First-principles data

Ge3KP3 (space group No. 62)
functional: r2SCAN+rVV10
shear modulus: 17 GPa
Young's modulus: 39 GPa

IrO3 (space group R-3c)
functional: r2SCAN
shear modulus: 102 GPa
Young's modulus: 244 GPa

Bi2O8TiW (space group No. 17)
functional: r2SCAN
shear modulus: 25 GPa
Young's modulus: 69 GPa

Al4BaRh (space group No. 51)
functional: r2SCAN
shear modulus: 40 GPa
Young's modulus: 97 GPa

Mg4SnGe11Se24 (space group P312)
functional: r2SCAN
shear modulus: 15 GPa
Young's modulus: 38 GPa

chalcopyrite MgP2Si
functional: r2SCAN
shear modulus: 38 GPa
Young's modulus: 98 GPa

LuMg2Ni (space group No. 63)
functional: r2SCAN
shear modulus: 29 GPa
Young's modulus: 75 GPa

O13Y2Zr5 (space group No. 1)
functional: r2SCAN
shear modulus: 96 GPa
Young's modulus: 250 GPa

GdLaO6U (space group No. 164)
functional: r2SCAN
shear modulus: 69 GPa
Young's modulus: 182 GPa

Ge12Si11 (space group No. 223)
functional: r2SCAN+rVV10
shear modulus: 47 GPa
Young's modulus: 117 GPa

IrReSi2 (space group No. 225)
functional: r2SCAN
shear modulus: 138 GPa
Young's modulus: 358 GPa

BCs3S3 (space group No. 14)
functional: r2SCAN
shear modulus: 7 GPa
Young's modulus: 18 GPa